Simulation summary

Within r²SCAN, Bi on the Ge site (Bi(Ge)) in Zn2GeO4 (R-3) (1 of 6 replaced) is found to have a lattice constant a of 14.24 Å, a lattice constant c of 9.619 Å, a mean distance from the doped site to its 4 nearest neighbours of 2.092 Å and a change in volume per atom of 1.854 %.
Within HSE06, Au on the In site (Au(In)) in φ-AgIn2 (1 of 16 replaced) is found to have a substitution energy of 0.14 eV.
As on the Te site (As(Te)) (site 1 of 2) in NbW3Se6Te2 (P3m1) (1 of 6 replaced) was studied in rev-vdW-DF2 (remark: doubtful: it includes the strain energy of another functional's geometry), where its substitution energy equals 0.45 eV.
Within r²SCAN, Pd4Ge4Se3S (P1) is found to have a volume of 18.4 Å³ per atom.